Calculated properties

NiAl (nickel monoaluminide) (space group Pm3̄m) (one-dimensional strain normal to (110), laterally clamped) was studied in r2SCAN meta-GGA (remark: past the first instability in r2SCAN), where its interatomic distance of the most elongated Ni-Al neighbor pair at 12% strain in tension equals 2.679 angstrom, its interatomic distance of the most elongated Ni-Al neighbor pair at 15% strain in tension equals 2.731 angstrom, its interatomic distance of the most elongated Ni-Al neighbor pair at 18% strain in tension equals 2.782 angstrom, its interatomic distance of the most elongated Ni-Al neighbor pair at 21% strain in tension equals 2.835 angstrom, its interatomic distance of the most elongated Ni-Al neighbor pair at 24% strain in tension equals 2.887 angstrom and its interatomic distance of the most elongated Ni-Al neighbor pair at 27% strain in tension equals 2.940 angstrom.